Simulation summary

At the DFT (r2SCAN) level, NiPtCo6 in No. 129 shows a magnetic moment of 1.6 μB per atom. According to DFT (PBEsol), Cs2LiFeC6N6 in Fm-3m has a magnetic moment of 0.1 μB per atom.